With ωB97M-V/SMD//B3LYP-D4, we obtain for the first transition state for cleavage of the In–As bond in the InAs cluster model In(OH)₂(H₂O)-AsH₂ by HF₂⁻ in aqueous solution (3 further explicit waters, etchant at 1 mol/L, a path on which the metal first binds the new group; at this point: In-F forms) an In–As(leaving group) Wiberg bond index of 0.99, an intrinsic atomic orbital partial charge on the central indium atom of 1.30 e, an IAO partial charge of the leaving arsenic atom of -0.12 e and a WBI of the forming In–F bond of 0.13.
Calculations on the second transition state in the aqueous cleavage of the In-As bond of InCl2(H2O)-AsH2 (a cluster model of InAs) by HCl (3 further explicit waters, etchant at 1 mol/L, its parts already together, a path on which the metal first binds the new group; at this point: H transfer) with ωB97M-V/SMD//B3LYP-D4 yield an In–As(leaving group) Wiberg bond index of 0.77, an intrinsic atomic orbital partial charge on the central indium atom of 1.01 e and an IAO partial charge of the leaving arsenic atom of 0.16 e.
With ωB97M-V/SMD//B3LYP-D4, we obtain for the second transition state of In-As bond breaking during aqueous etching of InAs with HBr (modeled by the In(OH)₂(H₂O)-AsH₂ cluster) (3 further explicit waters, etchant at 1 mol/L, its parts already together, a path on which the metal first binds the new group; at this point: 3 H transfers) an In–As(leaving group) Wiberg bond index of 0.75, an intrinsic atomic orbital partial charge on the central indium atom of 1.22 e and an IAO partial charge of the leaving arsenic atom of 0.10 e.
With ωB97M-V/SMD//B3LYP-D4, we obtain for the third transition state of the In-As cleavage reaction in the aqueous etching of InAs by HF (modeled with the In(OH)₂(H₂O)-AsH₂ cluster) (3 further explicit waters, etchant at 1 mol/L, a path on which the metal first binds the new group; at this point: In-As breaks) an In–As(leaving group) Wiberg bond index of 0.12, an intrinsic atomic orbital partial charge on the central indium atom of 1.64 e and an IAO partial charge of the leaving arsenic atom of 0.15 e.